First-principles data

Within ωB97M-V//ωB97X-D3(BJ), gaseous Zn(OH)(dmap) (name: (1-dimethylamino-2-propoxo)(hydroxo)zinc) is found to have an O 2p component of the MO emptied upon vertical ionization of 74 %, a H 1s component of the MO emptied upon vertical ionization of 12 %, a C 2p component of the MO emptied upon vertical ionization of 7 % and an RMS radius of the orbital vacated by vertical ionization of 1.5 Å.
Within ωB97M-V//ωB97X-D3(BJ), gaseous HfO2 (name: hafnium dioxide) is found to have an O 2p component of the MO emptied upon vertical ionization of 97 % and an RMS radius of the orbital vacated by vertical ionization of 1.7 Å.
gaseous SOCl2 (name: thionyl chloride) was studied in ωB97M-V//ωB97X-D3(BJ), where its O 2p component of the MO emptied upon vertical ionization equals 38 %, its Cl 3p component of the MO emptied upon vertical ionization equals 35 %, its S 3p component of the MO emptied upon vertical ionization equals 14 %, its S 3s component of the MO emptied upon vertical ionization equals 10 % and its RMS radius of the orbital vacated by vertical ionization equals 1.8 Å.
gaseous CrO2H2 (name: dihydridodioxochromium) was studied in ωB97M-V//ωB97X-D3(BJ), where its O 2p component of the MO emptied upon vertical ionization equals 98 % and its RMS radius of the orbital vacated by vertical ionization equals 1.5 Å.
gaseous BiOF (name: fluorooxobismuth) was studied in ωB97M-V//ωB97X-D3(BJ), where its O 2p component of the MO emptied upon vertical ionization equals 88 %, its Bi 6p component of the MO emptied upon vertical ionization equals 4 %, its F 2p component of the MO emptied upon vertical ionization equals 4 % and its RMS radius of the orbital vacated by vertical ionization equals 1.2 Å.
Within ωB97M-V//ωB97X-D3(BJ), gaseous GeMe3(OAc) (name: (acetato)trimethylgermane) is found to have an O 2p component of the MO emptied upon vertical ionization of 86 %, a C 2p component of the MO emptied upon vertical ionization of 9 % and an RMS radius of the orbital vacated by vertical ionization of 1.4 Å.
gaseous RuO3F (name: fluorotrioxoruthenium) was studied in ωB97M-V//ωB97X-D3(BJ), where its O 2p component of the MO emptied upon vertical ionization equals 56 %, its Ru 4d component of the MO emptied upon vertical ionization equals 38 %, its F 2p component of the MO emptied upon vertical ionization equals 5 % and its RMS radius of the orbital vacated by vertical ionization equals 1.4 Å.
Within ωB97M-V//ωB97X-D3(BJ), gaseous InCl2(OCH2CF3) (name: dichloro(2,2,2-trifluoroethoxo)indium) is found to have an O 2p component of the MO emptied upon vertical ionization of 76 %, a H 1s component of the MO emptied upon vertical ionization of 8 %, a C 2p component of the MO emptied upon vertical ionization of 5 %, a Cl 3p component of the MO emptied upon vertical ionization of 4 % and an RMS radius of the orbital vacated by vertical ionization of 1.4 Å.
Within ωB97M-V//ωB97X-D3(BJ), gaseous Zr(OiPr)4 (name: tetraisopropoxozirconium) is found to have an O 2p component of the MO emptied upon vertical ionization of 74 %, a H 1s component of the MO emptied upon vertical ionization of 13 %, a C 2p component of the MO emptied upon vertical ionization of 11 % and an RMS radius of the orbital vacated by vertical ionization of 2.4 Å.
Within ωB97M-V//ωB97X-D3(BJ), gaseous WOF4 (name: tetrafluorooxotungsten) is found to have an O 2p component of the MO emptied upon vertical ionization of 67 %, a F 2p component of the MO emptied upon vertical ionization of 24 %, a W 5d component of the MO emptied upon vertical ionization of 8 % and an RMS radius of the orbital vacated by vertical ionization of 1.4 Å.
gaseous InO(OH) (name: hydroxooxoindium) was studied in ωB97M-V//ωB97X-D3(BJ), where its O 2p component of the MO emptied upon vertical ionization equals 91 %, its In 5p component of the MO emptied upon vertical ionization equals 7 % and its RMS radius of the orbital vacated by vertical ionization equals 1.1 Å.
gaseous TeO2 (name: tellurium dioxide) was studied in ωB97M-V//ωB97X-D3(BJ), where its O 2p component of the MO emptied upon vertical ionization equals 90 %, its Te 5s component of the MO emptied upon vertical ionization equals 4 % and its RMS radius of the orbital vacated by vertical ionization equals 1.4 Å.